Computed values

With transition-state theory with Eckart tunneling on r2SCAN-D4//ωB97X-D3(BJ), we obtain for the gas-phase reaction MoO2Br2 + cyclo[OSiH2OSiH2OSiH2OSiH2] → MoO2(OSiH2OSiH2OSiH2OSiH2Br)Br (second reactant: a molecular model of a siloxane ring of four Si; surface modeled: silica) (remark: not checked against measurements) a log₁₀ of the second-order rate constant (cm³ molecule⁻¹ s⁻¹) in the infinite-pressure limit at 100 °C of -30.3, a log₁₀ of the second-order rate constant (cm³ molecule⁻¹ s⁻¹) in the infinite-pressure limit at 200 °C of -27.4, a log₁₀ of the second-order rate constant (cm³ molecule⁻¹ s⁻¹) in the infinite-pressure limit at 300 °C of -25.4 and a log₁₀ of the second-order rate constant (cm³ molecule⁻¹ s⁻¹) in the infinite-pressure limit at 400 °C of -24.0.

Calculations on a Ti(Zr) center in monoclinic zirconium(IV) oxide (charge +1, spin 1/2, about C1 symmetry, nucleus: Zr with 7 O at 2.04 to 2.26 Å, 2.26 Å from the atom with the most spin) with DFT-HSE06 (remark: hardly checked against measurements for such a metal; a lower, rearranged state exists; the isotropic part is numerically unsure by about 3 MHz; the isotropic part lacks core polarization) yield a ⁹¹Zr isotropic hyperfine coupling constant of 8.30 MHz.

Calculations on cyclo[C(CH(CH₃)₂)CH₂CH₂CH(CH₃)CH₂CH₂]* → cyclo[C(CH(CH₃)₂)CH₂CH₂CH(CH₃)CH₂CH]* + H* on Ru(0001) with harmonic transition-state theory on RPBE//rev-vdW-DF2 yield a log10 of the forward rate coefficient in s⁻¹ at 200 °C of 8.9, a log10 of the forward rate coefficient in s⁻¹ at 300 °C of 9.7, a log10 of the forward rate coefficient in s⁻¹ at 400 °C of 10.2 and a log10 of the reverse rate coefficient in s⁻¹ per surface site at 300 °C, for unit coverages of the reacting species of 1.7.

With transition-state theory on ωB97M-V//r2SCAN+rVV10, we obtain for the reaction N-H* + Hf(OiPr)4 → N-Hf(OiPr)3* + iPrOH (Hf(OiPr)4 = tetraisopropoxohafnium) on β-Si₃N₄(0001) surface terminated with 6.0 OH nm⁻² and 6.0 NH nm⁻² (10 Pa gas pressure, 1.50 nm² cell) (remark: r2SCAN+rVV10 missed its lab check on sticking probabilities; a lower path may exist; the slab has a lower form; with estimated vibrations) a base-10 logarithm of the per-site net rate in s⁻¹ at 150 °C, assuming no competing reactions of -1.5, a base-10 logarithm of the per-site net rate in s⁻¹ at 250 °C, assuming no competing reactions of 0.3, a base-10 logarithm of the per-site net rate in s⁻¹ at 350 °C, assuming no competing reactions of -0.5 and a base-10 logarithm of the per-site net rate in s⁻¹ at 450 °C, assuming no competing reactions of -1.1.

Calculations on the gas-phase dissociative electron attachment e⁻ + Si(OEt)4 → Si(OEt)3 + OEt⁻ with ωB97M-V//ωB97X-D3(BJ) (remark: not checked against measurements) yield a thermodynamic threshold energy at 0 K of 3.82 eV.

Calculations on gaseous Cu(NHMe) (name: (methylamido)copper) with binary-encounter-Bethe (BEB) theory on Hartree-Fock orbitals with an ωB97M-V threshold (remark: not checked against measurements; Hartree-Fock's electronic state may differ from DFT's) yield a ⟨σ_ion v⟩ for Maxwellian electrons at kT_e = 2 eV of 5.4e-16 m³/s, a ⟨σ_ion v⟩ for Maxwellian electrons at kT_e = 3 eV of 2.9e-15 m³/s, a ⟨σ_ion v⟩ for Maxwellian electrons at kT_e = 5 eV of 1.4e-14 m³/s and a ⟨σ_ion v⟩ for Maxwellian electrons at kT_e = 10 eV of 6.2e-14 m³/s.

Calculations on a W atom (in C8H18N2W; bonded to 2 N, and to 2 O of the surface) of the adsorbed product of the step O-H* + O-W(NtBu)2(NMe2)* → (O)2W(NtBu)2* + HNMe2 (earlier: W(NtBu)2(NMe2)2 binds at O-H and loses NMe2 as HNMe2) on amorphous SiO2 with 4.1 OH per nm² (coverage 0.69 per nm²) with r2SCAN ΔSCF on r2SCAN+rVV10 geometries (remark: not checked against measurements; one small patch, and a learned potential made the glass; the surface is metastable, as it has a lower form; the product may have lower forms; less sure for a transition metal in a compound) yield a core-level W 4f7/2 binding-energy shift (relative to W bonded to 4 N in gaseous W(NtBu)2(NMe2)2) of 1.45 eV, an initial-state part of the W 4f7/2 shift (relative to W bonded to 4 N in gaseous W(NtBu)2(NMe2)2) of 1.82 eV and a final-state (screening) part of the W 4f7/2 shift (relative to W bonded to 4 N in gaseous W(NtBu)2(NMe2)2) of -0.37 eV.

With RPBE, we obtain for tantalum(III) nitride (TaN) (P6̄m2, #187) (WC-type, (101̄0)[1̄21̄0] shear, other stress components relaxed) (remark: not checked against measurements) an engineering shear strain γ at the ideal shear strength of 28 %.

With DFT-r2SCAN, we obtain for a V_O filled by one H in amorphous In-Ga-O, In:Ga = 1:2 (charge state -1, H bonded to two Ga atoms (1.59 and 2.00 Å), closest O 2.52 Å away from H) (remark: a learned potential made the glass; this method's wavenumbers just missed their lab check) a largest harmonic wavenumber of the hydrogen vibrations of 1815 cm⁻¹ and a Bader charge of H of -0.46 e.

Calculations on Si(OH)₃-SiH₃ + HF₂⁻ + NH₄⁺ (aqueous Si–Si cleavage, Si cluster model) (associative route in 1 M pre-associated etchant with 3 extra explicit solvent waters) with r2SCAN-D4/SMD//B3LYP-D4 (remark: this method missed its lab check) yield a Gibbs energy of activation at 25 °C taken as the largest increase from the reactants or any preceding minimum of 71.6 kJ/mol and a log₁₀(k_TST/s⁻¹) per bond (25 °C, [preassociated etchant] = 1 M) of 0.3.

Calculations on α-PbO₂-structured TiO₂ with 5 Ge replacing Ti for every 8 formula units (single SQS, relaxed to zero stress) with r2SCAN+rVV10 (remark: this method missed its lab check; these methods wrongly put other TiO2 phases below rutile; the α-PbO2-type cell's phonons weren't tested) yield an E − E_rutile of 17.1 meV per formula unit.

With ωB97X-D3(BJ), we obtain for gaseous HfO2 (name: hafnium dioxide) a Hf(center)–O(ligand) distance of 1.777 Å and a θ(O–Hf–O) of 110 degrees.

Calculations on Co(PF₃)₂ on the Si-terminated (111) surface of CoSi₂ with optB88-vdW//rev-vdW-DF2 (remark: the same calculation in rev-vdW-DF2 missed its lab check) yield a formation energy referenced to solid Co and gas-phase HF, PH₃ and H₂ of -5.53 eV.

With DFT-PBEsol, we obtain for a 6-atom tin nucleus on the clean MgO(100) surface (lowest-energy geometry found, no chemical reaction with the support) (remark: the same calculation in r2SCAN+rVV10 missed its lab check) a binding energy per atom relative to isolated adatoms (positive = bound) of 1.64 eV, an energy cost of splitting off one atom as an isolated adatom of 2.21 eV, an energy cost of dividing into two surface-bound clusters with 4 and 2 atoms of 1.79 eV and an energy cost of dividing into two surface-bound clusters with 3 and 3 atoms of 2.78 eV.

With DD-PBE0 on HSE06 geometries, we obtain for a Cr(Zn) center in zincite (zinc monoxide) (charge +2, spin 1, about C3v symmetry, nucleus: Zn with 4 O at 1.94 to 2.11 Å, 3.27 Å from the atom with the most spin, mean of 9 alike) a C_Q(⁶⁷Zn) of 23.9 MHz and an atomic spin population (Voronoi partitioning) of 0.003 electrons.

Calculations on an O atom (bonded to 1 In, 1 Ga and 2 Zn; 2.89 Å from the defect) at an O vacancy (charge +2; the missing O was bonded to 1 In, 1 Ga and 1 Zn; nearest metals In at 2.3 Å, Zn at 2.5 Å, Ga at 2.7 Å, In at 3.4 Å and In at 3.5 Å) in amorphous In-Ga-Zn-O (In:Ga:Zn = 1:1:4) with HSE06 on r2SCAN geometries (remark: such values missed their lab check; a learned potential made the glass; the sign means little, as η is near 1) yield an oxygen-17 quadrupolar coupling C_Q of 2.98 MHz.

Calculations on a Zn atom (bonded to 4 O at 1.89 to 2.13 Å) in amorphous In-Ga-Zn-O (In:Ga:Zn = 2:1:1) (defect-free, melt-quenched sample 5) with HSE06 on r2SCAN geometries (remark: such values missed their lab check; a learned potential made the glass) yield a ⁶⁷Zn NQCC (C_Q) of -26.9 MHz.

With PW6B95-D3(BJ)//ωB97X-D3(BJ), we obtain for the gas-phase ligand exchange Pt(CH3)2(cod) + Si2H6 → PtH(CH3)(cod) + CH3SiH2SiH3 (cod: 1,5-cyclooctadiene) (remark: not checked against measurements; part of the path wasn't followed, so the barrier may be higher) a TS enthalpy at 298 K relative to separated reactants (singlet pathway, step 1 of 2) of 51.8 kJ/mol.

With RPBE, we obtain for substitutional Al on W sites at the (103)[010] symmetric tilt grain boundary of C11b-WSi₂ (solute concentration at the boundary of 1 atom/1.00 nm²) (remark: not checked against measurements) an effect of solute on work of separation, per solute atom, Rice-Wang (positive = cohesion-enhancing, negative = embrittling), ground-state solute site on either fracture surface of -2.26 eV.

With detailed balance with unit sticking on optB88-vdW//rev-vdW-DF2, we obtain for SiH3Cl adsorbed on Ni/Si-terminated NiSi(010) (axes b < a < c) (remark: the same calculation in rev-vdW-DF2 missed its lab check on binding energies; some starts fell apart, so it may be short-lived) a log10 of the desorption rate constant in s⁻¹ at 200 °C of 7.9, a log10 of the desorption rate constant in s⁻¹ at 300 °C of 9.4 and a log10 of the desorption rate constant in s⁻¹ at 400 °C of 10.4.

With a collision-limit estimate on ωB97M-V//PBE0-D3(BJ) with Lindemann falloff, we obtain for the gas-phase reaction NbCl4 → NbCl3 + Cl (remark: not checked against measurements) a common logarithm of an upper bound to k in s⁻¹ at 300 °C, N₂ bath gas at 100 Pa of -19.4.

With DFT-r2SCAN, we obtain for an In atom (bonded to 6 O; 3.14 Å from the defect) at interstitial H (charge -1; as a hydroxyl; nearest metals Ga at 2.4 Å, Ga at 2.4 Å, In at 2.6 Å, In at 2.7 Å and In at 2.9 Å) in amorphous InGaZnO₄ generated with a cooling rate of 3 K/ps (remark: such values missed their lab check, which had only other elements; a learned potential made the glass; metals trap two of the electrons, and in HSE06 such forms are almost never as stable as charge +1) a quadrupole coupling constant C_Q of ¹¹⁵In of 183 MHz and an asymmetry parameter of the nuclear quadrupole interaction of 0.35.

Calculations on the band of the antisymmetric B-Cl stretch of Cl bonded to B (one mode per cell) at the reacting site after the step Si-H* + BCl3 → Si-BCl2* + HCl on Si(100)-(2×1), with one H on each dimer atom (1.2 nm² cell) with rev-vdW-DF2 (remark: the product may have lower forms) yield a harmonic frequency of 860 cm⁻¹.

With r2SCAN-D4//ωB97X-D3(BJ), we obtain for the gas-phase DEA reaction e⁻ + CO → C⁻ + O (remark: not checked against measurements) a thermodynamic threshold energy at 0 K of 9.43 eV.

With DFT-HSE06, we obtain for C substituting for O in a stack of orthorhombic Hf₀.₅Zr₀.₅O₂ sandwiched between TiN(111) electrodes (distance to the outermost electrode plane 1.4 Å, interface 1, neighbours: 3 Ti, 1 Zr, sheet density 6.3×10¹³ cm⁻²) (remark: one site in one model; the defect moves or rebonds away from this site; run without spin; not checked against measurements) an E^f(E_F = E_F,electrode) with atomic chemical potentials μ from graphite and molecular O₂ of 3.50 eV.

With r2SCAN+rVV10//rev-vdW-DF2, we obtain for the loss of SiI₂ from adsorbed cyclo[CH(SiI₂)CHCHCHCH] to give Cp(ads) and SiI₂(ads) on hexagonal MoSi₂(101̄1) terminated by silicon (remark: the same calculation in rev-vdW-DF2 missed its lab check; the surface itself rearranges) a forward barrier E_a,fwd, referenced to the adsorbed reactant of 1.00 eV.

Calculations on C on O's site next to interstitial F in monoclinic HfO2 (P21/c) (charge 0, spin 1/2, on the O site with 3 Hf at a mean 2.08 Å, about C1 symmetry, nucleus: O with 4 Hf at 2.10 to 2.26 Å, 2.72 Å from the atom with the most spin) with DFT-HSE06 (remark: a lower, rearranged state exists) yield a p-projected spin magnetization within the atom's PAW sphere of 0.015 electrons.

Calculations on Si–N bond cleavage in the silicon nitride cluster model Si(NHSiH₃)₂F-NHSiH₃ by HF with HCl in aqueous solution (3 additional explicit water molecules, 1 M preassociated etchant, alternative associative pathway, not the lowest path found) with ωB97M-V/C-PCM//B3LYP-D4 (remark: this method missed its lab check; ωB97M-V's Si-N barriers are far below those from measured etch rates) yield a Gibbs energy of activation at 25 °C taken as the largest increase from the reactants or any preceding minimum of 42.7 kJ/mol.

Calculations on a free-standing (010) film of 2 cation layers cut from polar orthorhombic (Pca21) Hf0.5Zr0.5O2 (polar axis c, Hf and Zr in alternate planes, with 2 H2O taken up on each face per 27 Å² cell) with r2SCAN+rVV10 (remark: not checked against measurements) yield a mid-film polar off-centering as a proportion of bulk, measured along the bulk off-centering direction of 98 %, a magnitude of the in-plane cation–anion polar displacement at the film center of 0.282 Å and an out-of-plane polar displacement of cations relative to anions at the film centre (magnitude) of 0.000 Å.

Calculations on a C atom (bonded to H, 2 C and Hf; one of 5 alike) of intact adsorbed HfCp(NMe2)3 on adsorbate-free Rh (111) facet (θ = 1.01 nm⁻²) with RPBE ΔSCF on r2SCAN+rVV10 geometries (remark: not checked against measurements; the hole is probably overscreened in this small cell; a charge-transfer final state, so the main line may lie higher) yield a core-level C 1s binding-energy shift (relative to C bonded to H, 2 C and Hf in gaseous HfCp(NMe2)3, after adding the adsorbate-free surface's work function) of 0.22 eV.

Calculations on the reaction AlH2(dmap)* → AlH2* + dmap* on Cu(111) (dmap: 1-dimethylamino-2-propoxide) with optB88-vdW//rev-vdW-DF2 (remark: this method puts whole depositions too far uphill) yield an energy of reaction with all species adsorbed separately of 1.27 eV.

With r2SCAN+rVV10, we obtain for tetragonal (P42/nmc) Hf₀.₅Zr₀.₅O₂:In with In at a cation-site fraction of 12.5% and compensating V_O at an O-site fraction of 3.12% (zero stress, one Hf₁₄Zr₁₄In₄O₆₂ special quasirandom structure (SQS)) an average Bader charge of In of 2.00 e, an average Bader charge of Hf of 2.73 e, an average Bader charge of Zr of 2.69 e and an average Bader charge of O of -1.35 e.